formula & symmetry & system & theory & binding energy from the Fermi level [eV] & binding energy shift [eV] & initial state part of the shift [eV] & screening part of the shift [eV] \\
\hline
Nb3V3Rh2 & R32 & Rh 3d core level, reference: rhodium, in space group 225 & r²SCAN & 307.70 & 0.50 & 0.25 & 0.25 \\
Au1 Mg2 & Pnma & 4f core orbital of gold, reference: gold, in space group 225 & r²SCAN & 84.92 & 0.92 & 0.85 & 0.07 \\